Calculations on TaTiC in P3m1 with r2SCAN yield a basal-plane ρλ of 8.695 10⁻¹⁶ Ω m² and a bulk resistivity × MFP, c direction of 7.745 10⁻¹⁶ Ω m².
With r2SCAN, we obtain for Al2SbP in R-3m a basal-plane ρλ of 11.08 10⁻¹⁶ Ω m² and a bulk resistivity × MFP, c direction of 16.06 10⁻¹⁶ Ω m².